HSE06 on r2SCAN geometries predicts that an O atom (bonded to 1 In, 1 Ga and 1 Zn; 2.95 Å from the defect) at an O vacancy (charge 0; the missing O was bonded to 1 In, 1 Ga and 1 Zn; nearest metals In at 1.5 Å, Zn at 1.7 Å, Ga at 2.7 Å, Zn at 2.9 Å and Zn at 3.5 Å) in InGaZnO4 in a low-density amorphous state at 4.75 g/cm³ (remark: such values missed their lab check; a learned potential made the glass; includes a lasting rearrangement of the glass) has an oxygen-17 quadrupolar coupling C_Q of 4.16 MHz.